Formula  Symmetry  Functional  Remark  Net magnetic moment [μB/atom]
CrMnFeNi5  Immm  WC  doubtful  0.69